First-principles data

Formula	Space group	Functional	Remark	Result
Ca5Hg3	I4/mcm	r2SCAN meta-GGA	-	spectral position of the reflectivity minimum 740 nm; reflectance at the dip 69 %
Ba3Zn11	Immm	r2SCAN meta-GGA	-	occupation n_5p per Ba atom 6.0; normalized first moment of the occupied Ba 5p projected density of states about EF -13.87 eV; occupation n_3d per Zn atom 10; normalized first moment of the occupied Zn 3d projected density of states about EF -7.51 eV
Sr2SnTe2S2	P2_1/m	r2SCAN+rVV10 shifted to the HSE06 gap	-	n (E ∥ b, λ = 589 nm) 2.58; index of refraction for 589 nm light polarized perpendicular to the bc-plane 2.73; n (E ∥ c, λ = 589 nm) 4.56
SrPtSnGe2	I4mm	r2SCAN meta-GGA	-	average Bader charge of Sr 1.43 e; average Bader charge of Pt -1.19 e; average Bader charge of Sn -0.06 e; average Bader charge of Ge -0.09 e
YNi9Si3	C2/m	r2SCAN meta-GGA	-	Drude plasma energy ħΩ_p 3.07 eV; r.m.s. Fermi speed 2.60 ×10⁵ m/s; ρ0λ product 15.2 ×10⁻¹⁶ Ω m²; minimum plasma frequency 2.75 eV; ωp,max 3.27 eV; ρ0λ along the best axis 13.2 ×10⁻¹⁶ Ω m²
CaRu2GeSi	I4mm	r2SCAN meta-GGA	-	Ca 3d partial density of states at the Fermi level per eV per Ca atom 0.20; Ru 4d partial density of states at the Fermi level per eV per Ru atom 0.47; Ge 4s partial density of states at the Fermi level per eV per Ge atom 0.030; Ge 4p partial density of states at the Fermi level per eV per Ge atom 0.18; Si 3p partial density of states at the Fermi level per eV per Si atom 0.16
C15H7NO3	P2_1	r2SCAN+rVV10	-	mean C Bader volume 9.4 Å³; mean H Bader volume 5.5 Å³; mean O Bader volume 18.0 Å³; mean N Bader volume 14.0 Å³
CmBr2F	R3m	r2SCAN+rVV10	-	average Bader volume of Cm 18.0 Å³; mean Br Bader volume 35.6 Å³; mean F Bader volume 11.2 Å³
CsRb3Tl2F6	C2/m	r2SCAN meta-GGA	-	hole effective mass along the b axis 3.0 m0; mh* along c 19 m0
RbCuScSe3	P21/m	r2SCAN+rVV10	-	imaginary part of the interband dielectric function at 0.5 eV 14; imaginary part of the interband dielectric function at 0.75 eV 5.7; imaginary part of the interband dielectric function at 1 eV 2.7; imaginary part of the interband dielectric function at 1.25 eV 2.3; imaginary part of the interband dielectric function at 1.5 eV 2.6; imaginary part of the interband dielectric function at 2 eV 1.8
MgIn9Ga2	P4/mmm	r2SCAN meta-GGA	-	occupation n_5s per In atom 1.3; normalized first moment of the occupied In 5s projected density of states about EF -4.70 eV; occupation n_5p per In atom 1.8; normalized first moment of the occupied In 5p projected density of states about EF -3.69 eV; occupation n_4s per Ga atom 1.5; normalized first moment of the occupied Ga 4s projected density of states about EF -4.83 eV
Cs2LiGdBr6	Fm-3m	r2SCAN+rVV10	-	absolute difference between majority- and minority-spin VBM energies 0.00 eV; opposite-spin conduction band edge above the CBM 0.90 eV
Ba3Pd4Bi2Sb2	P-3m1	r2SCAN+rVV10	-	Ba 5d partial density of states at the Fermi level per eV per Ba atom 0.27; Pd 4d partial density of states at the Fermi level per eV per Pd atom 0.32; Bi 6s partial density of states at the Fermi level per eV per Bi atom 0.026; Bi 6p partial density of states at the Fermi level per eV per Bi atom 0.77; Sb 5s partial density of states at the Fermi level per eV per Sb atom 0.018; Sb 5p partial density of states at the Fermi level per eV per Sb atom 0.49
Rb2Nd2US6	C2/m	r2SCAN+rVV10 shifted to the HSE06 gap	4f levels left out	calculated offset of the absorption onset above the band gap 0.72 eV; direct optical absorption onset E_onset at 10 μm⁻¹ 4.45 eV; coefficient of direct absorption for 589 nm light 0.00 per μm; ideal solar conversion efficiency of a 0.5 micron thick PV cell without phonon-assisted absorption 3.6 %
Mg3Rh2IrIn3	P-62m	r2SCAN meta-GGA	-	average interband ε₂ between 800 and 2500 nm 28
La3MgN	Pm-3m	r2SCAN+rVV10	-	mean La Bader volume 29.1 Å³; mean Mg Bader volume 34.6 Å³; mean N Bader volume 15.5 Å³
Y2Pd6B	R-3m	r2SCAN meta-GGA	-	g(EF) 0.26 per eV per atom
CaY2Au	Cmcm	r2SCAN meta-GGA	-	average Bader charge of Ca 1.23 e; average Bader charge of Y 0.72 e; average Bader charge of Au -2.67 e
NbFeNi	Imma	r2SCAN meta-GGA	-	product of resistivity and electron mean free path along the least favourable axis 13.7 ×10⁻¹⁶ Ω m²
Ca2Cu2In	Cmmm	r2SCAN meta-GGA	-	unscreened Drude plasma frequency ħω_p 5.40 eV; lowest principal unscreened plasma frequency 4.73 eV; lowest-energy plasmon 10.90 eV; LSPR quality factor −ε′/ε″ (λ = 633 nm) 1.1; fraction of incident sunlight absorbed by an opaque specimen 32 %; visible light transmission (VLT) through a 10 nm film 45 %
Ce3Y2ThS6	C2/m	HSE06 hybrid DFT	-	calculated energy gap 0.00 eV
Y2TeSe	R3m	r2SCAN+rVV10	-	occupation n_4d per Y atom 2.2; occupation n_5s per Te atom 1.6; normalized first moment of the occupied Te 5s projected density of states about EF -12.61 eV; occupation n_5p per Te atom 4.5; normalized first moment of the occupied Te 5p projected density of states about EF -4.20 eV; occupation n_4p per Se atom 4.5
LaYPd4Ga2	Pmc21	r2SCAN meta-GGA	-	product of resistivity and electron mean free path along the least favourable axis 36.4 ×10⁻¹⁶ Ω m²
YGaSi	P3m1	r2SCAN meta-GGA	-	shear modulus μ 48.6 GPa; Young's modulus 121 GPa; ν 0.24; mass per unit volume 5.24 g/cm³; inverse volume compressibility 64.2 GPa; universal elastic anisotropy index 1.9
KBaNbSe4	P2_1/m	HSE06 hybrid DFT	-	calculated energy gap 2.45 eV
KAm2NbO6	C2/m	HSE06 hybrid DFT	-	calculated minimum direct energy gap 3.01 eV
Cu2Ag3Zn7	P2/m	r2SCAN meta-GGA	-	dNN(Cu–Zn) 2.41 Å; dNN(Ag–Zn) 2.58 Å; minimum Ag–Ag interatomic distance 2.75 Å
Sc2Fe5GaB2	P4/mbm	r2SCAN meta-GGA	-	mass per unit volume 6.44 g/cm³
KAuCO3	Ibca	r2SCAN with spin–orbit coupling	-	r²SCAN bandgap including SOC 2.16 eV
LaPdPtZn2	Imm2	r2SCAN meta-GGA	-	EFG tensor eigenvalue Vzz for La 4.99 ×10²¹ V/m²; EFG asymmetry parameter η at the La site 0.61; magnitude of CQ(La) 24.8 MHz; highest La NQR frequency 5.11 MHz; EFG tensor eigenvalue Vzz for Pd 2.92 ×10²¹ V/m²; EFG asymmetry parameter η at the Pd site 0.56
NaCoS2	P-3m1	r2SCAN meta-GGA	-	valence-band hole effective mass within the ab plane 2.7 m0; mh* along c 5.8 m0
GdLuSb2	R-3m	r2SCAN+rVV10	-	volume 28.9 A^3/atom